La2MgGeO6 in R-3 by r2SCAN → nearest-neighbour bond length d(Ge–O) 1.89 Å, nearest-neighbour bond length d(Mg–O) 2.04 Å, nearest-neighbour bond length d(La–O) 2.44 Å
K3LiP2O7 (110) surface in C222_1, terminated by O over Li and O, from the bulk band edges by HSE06 → valence band maximum below the vacuum level 6.91 eV
HfZr3O8 in P-1, Hf and Zr on each other's sites, charge: 0 by r2SCAN → energy required to interchange two atoms on nearby lattice sites 0.00 eV
YScO3 in Pnma, (100) surface, ending in 2 O over YO, from the bulk band edges by HSE06 → electron affinity 0.73 eV
C6H12N2NiO6 (001) surface in P2_1, terminated by H over OH2 (out of CONH3), C (out of CH), COH, H (out of CH), CNH (out of CONH3) and O, from the bulk band edges by HSE06 → valence band maximum below the vacuum level 5.71 eV
silicon, Ge–H defect pair (Ge(Si)–H(i)) by HSE06 → binding energy (E_F at the VBM, energy released on pairing) 0.00 eV, binding energy (E_F at midgap, energy released on pairing) 0.00 eV, binding energy (E_F at the CBM, energy released on pairing) 0.13 eV, binding energy (neutral pair from neutral constituents, energy released on pairing) -0.02 eV
strontium gallate in P2_1, Si-on-Ga substitution (SiGa), site 2a at 0.22 0.67 0.72, in the growth that favours it most by r2SCAN with HSE06 band edges → ΔH_f (E_F = E_VBM + E_g/2) -0.66 eV
SrB2O4 in Pbcn, Be on B's site by r2SCAN with HSE06 band edges → 0–0 transition energy for electron capture starting from charge state 0 5.07 eV, Franck-Condon shift d_FC for capture of an electron by a center of charge 0 1.43 eV, mean phonon energy E_ph for capture of an electron by the 0 charge state 75 meV, Huang–Rhys factor (lower bound) for electron capture in the 0 charge state 19.0, classical activation energy for non-radiative electron capture by a centre of charge 0 2.31 eV, free-to-bound emission peak (radiative electron capture, initial q = 0) 3.64 eV